DFT results

low-density a-InGaZnO₄ (ρ = 4.75 g/cm³), O atom (bonded to 1 In and 3 Zn; 3.31 Å from the defect) at interstitial H (charge -1; as H on metal; nearest metals Ga at 1.6 Å, In at 2.3 Å, Zn at 2.7 Å, Ga at 3.0 Å and Ga at 3.0 Å)
functional: r²SCAN
remark: not checked against measurements; a learned potential made the glass; usually not the lowest form at this charge; includes a lasting rearrangement of the glass; without the cell's charged background, about 0.2 eV higher per unit of positive charge; with the core hole its sign may differ
initial-state ΔBE(O 1s) vs. the O mean in the defect-free film: -0.04 eV
ΔEB(O 1s, initial state) with respect to the same site in the defect-free cell: -0.21 eV

amorphous In-Ga-Zn oxide (In:Ga:Zn = 3:1:2), O atom (bonded to 3 In; 3.55 Å from the defect) at an O vacancy (charge 0; the missing O was bonded to 2 In and 1 Ga; nearest metals In at 1.7 Å, In at 2.3 Å, Ga at 2.4 Å, Ga at 3.1 Å and Zn at 3.5 Å)
functional: r²SCAN
remark: not checked against measurements; a learned potential made the glass; it may ionize in a larger cell; with the core hole its sign may differ
initial-state ΔBE(O 1s) vs. the O mean in the defect-free film: -0.37 eV
ΔEB(O 1s, initial state) with respect to the same site in the defect-free cell: 0.10 eV

non-crystalline In–Ga–Zn oxide with [In]:[Ga]:[Zn] = 1:3:6, O atom (bonded to 1 In, 1 Ga and 1 Zn; to 1 Ga and 2 Zn without the defect; 3.73 Å from the defect) at an O vacancy (charge +2; the missing O was bonded to 1 Ga and 3 Zn; nearest metals Zn at 2.0 Å, Zn at 2.5 Å, Zn at 2.7 Å, Ga at 2.8 Å and Ga at 3.1 Å)
functional: r²SCAN
remark: not checked against measurements; a learned potential made the glass; includes a lasting rearrangement of the glass; without the cell's charged background, about 0.2 eV higher per unit of positive charge; with the core hole its sign may differ
initial-state ΔBE(O 1s) vs. the O mean in the defect-free film: 0.14 eV
ΔEB(O 1s, initial state) with respect to the same site in the defect-free cell: -0.20 eV